Simulation summary

formula, symmetry, case, functional, remark, result
"OH-covered Cu2O(100) (5.6 bridging OH per nm²), a model for native Cu oxide", -, "aniline adsorbed, cell footprint 1.43 nm²", transition-state theory on r2SCAN+rVV10, not checked against measurements, Arrhenius E_a for molecular desorption at 250 °C 0.80 eV; log10 of the frequency factor for molecular desorption in s⁻¹ at 250 °C 17.4; log10 of the rate constant for non-dissociative desorption in s⁻¹ at 150 °C 7.9; log10 of the rate constant for non-dissociative desorption in s⁻¹ at 250 °C 9.7; log10 of the rate constant for non-dissociative desorption in s⁻¹ at 350 °C 10.9; log10 of the rate constant for non-dissociative desorption in s⁻¹ at 450 °C 11.8
an isolated pair of neutral As and Re atoms, -, "lowest electronic state found, spin-unrestricted", scalar-relativistic r2SCAN, -, spin-squared expectation value ⟨S²⟩ at 1.4 Å 1.00; spin-squared expectation value ⟨S²⟩ at 1.5 Å 1.00; spin-squared expectation value ⟨S²⟩ at 1.6 Å 1.00; spin-squared expectation value ⟨S²⟩ at 1.8 Å 1.01; spin-squared expectation value ⟨S²⟩ at 2 Å 2.18; spin-squared expectation value ⟨S²⟩ at 2.2 Å 2.57
"Si(100)-(2×1), with one NH2 and one H on each dimer, and every NH2 on the same side of the row", -, "recoil ejection of Si(NH2) from the surface, kick along the outward normal to the group Si(NH2) as a whole, which has 3 Si-Si bonds to the surface and whose Si lies 2.25 Å below the highest atom, 1.18 nm² cell at 0 K, one trajectory after a recoil of 8.5 eV", r2SCAN molecular dynamics, -, "max atomic displacement (slab atoms, at the time of Si(NH2) escape) 1.05 Å"
reaction PF4(g) → PF3(g) + F(g), -, -, ωB97M-V//ωB97X-D3(BJ), not checked against measurements, dissociation energy at 0 K 2.30 eV
an O vacancy near the interface of amorphous Al2O3 on amorphous InGaZn4O7, -, "6.7 Å into the amorphous InGaZn4O7 from interface 2, at a site bonded to 1 Ga + 1 In + 1 Zn", HISS, one site in one model; the glass itself may hold the carrier; not converged with the cell's size; a lower structure may be missing; the same calculation in HSE06 missed its lab check, thermodynamic transition level ε(+2/0) relative to the valence band maximum of amorphous InGaZn4O7 2.43 eV
bond scission of adsorbed CH2NH2 that gives CH2* and NH2* on the Al-terminated (110) surface of Al3Ti, -, -, rev-vdW-DF2, this method missed its lab check, "E_TS − E_IS, with the adsorbed reactant as initial state 1.26 eV"
tetragonal LaAl4, I4/mmm, after r2SCAN structural relaxation, LAK, -, Fermi velocity averaged over the Fermi surface 7.02 ×10⁵ m/s
"HNEt2 adsorbed on hydroxylated monoclinic ZrO2(-111), with 4.5 bridging OH per nm²", -, "non-dissociative adsorption, θ = 0.75 nm⁻²", r2SCAN+rVV10, -, "shortest interfacial N-Zr bond, adsorbate N to substrate Zr 2.47 Å; largest-magnitude change in C-N bond length on adsorption (signed) 0.025 Å; largest-magnitude change in C-H bond length on adsorption (signed) -0.015 Å"
a-Ga2O3, -, "Ga atom (bonded to 4 O; 3.19 Å from the defect) at an O vacancy (charge 0; the missing O was bonded to 3 Ga; nearest metals Ga at 1.4 Å, Ga at 1.5 Å, Ga at 2.3 Å, Ga at 3.2 Å and Ga at 3.6 Å)", HSE06 on r2SCAN geometries, such values missed their lab check; a learned potential made the glass, ⁷¹Ga QCC (C_Q) -10.5 MHz
c-Si (Fd-3m) at a substitutional N doping level of 9.2×10²⁰ cm⁻³ (atomic fraction 1.85%), -, "ordered neutral dopants, r2SCAN lattice parameters of the pristine host, site symmetry 3m, spin-orbit coupling neglected", LAK on r2SCAN geometries, "not checked against measurements; another form is close in energy, and other methods may prefer it", "dopant-induced shift ΔE of the lowest-lying sublevel of the majority-spin valence-band edge -0.058 eV; spectral weight of the lowest level of the split valence band edge (majority spin) 61 %; majority-spin VB edge shift (doped − undoped), second-lowest split level 0.057 eV; majority-spin spectral weight of the second-lowest level of the split valence band edge 29 %"
amorphous oxide of In and Ga in the atomic ratio 1:1, -, "O atom (neighbours In at 2.09 Å (which has 6 O), In at 2.11 Å (6 O), In at 2.24 Å (5 O), In at 2.26 Å (6 O); 3.19 Å from the defect) at an O vacancy (charge +2; the missing O was bonded to 1 In and 2 Ga; nearest metals Ga at 1.9 Å, In at 2.5 Å, Ga at 2.7 Å, In at 3.4 Å and Ga at 3.5 Å), 1 eV broadening, energies calibrated against the measured ZnO peak", r2SCAN with a full core hole, such values missed their lab check; a learned potential made the glass; includes a lasting rearrangement of the glass, leading-edge position of the O K-edge XAS at σ_abs = 0.25 Mb 531.73 eV; centroid energy of the O K-edge absorption spectrum between 528 and 548 eV 538.28 eV; photon energy of the 1st of 2 absorption maxima at the oxygen K edge 532.9 eV; energy of the 2nd of 2 maxima in the oxygen K-edge X-ray absorption spectrum 539.4 eV
amorphous InGaZnO4 quenched at 270 K/ps, -, "O atom (bonded to 1 In and 3 Zn; 2.87 Å from the defect) at interstitial H (charge -1; as H on metal; nearest metals Zn at 1.6 Å, In at 1.8 Å, Ga at 2.5 Å, Zn at 3.0 Å and In at 3.2 Å)", LAK on r2SCAN geometries, such values missed their lab check; a learned potential made the glass; usually not the lowest form at this charge, ¹⁷O quadrupole coupling constant (C_Q) 1.24 MHz